DFT results

| formula | case | theory | remark | result |
|---|---|---|---|---|
| amorphous Si3N4 with 4.3 F and 4.3 NH per nm² | methoxo(methyl)bis(methylcyclopentadienyl)hafnium adsorbed, 1.16 nm² cell | r²SCAN+rVV10 | one patch of a glass that a learned potential made; the slab has a lower form | minimum interatomic distance between O of the adsorbed molecule and H of the substrate surface 1.99 Å; net charge of the adsorbed molecule by Bader charge analysis 0.04 e |
| OH-terminated disordered RuO<sub>2</sub> layer on Ru(0001) at 3.8 OH/nm², modelling native ruthenium oxide | tricarbonyl(trimethylenemethane)ruthenium adsorbed on a full inhibitor layer of 3-hexyne (bound by hexyne → C6H10*; 0.6 per nm²), 1.57 nm² cell | r²SCAN+rVV10 | one patch of a glass that a learned potential made | minimum interatomic distance between O of the adsorbed molecule and H of the substrate surface 2.08 Å; h(Ru) of the precursor above the uppermost heavy atom of the unperturbed layer -0.2 Å; net charge of the adsorbed molecule by Bader charge analysis 0.02 e |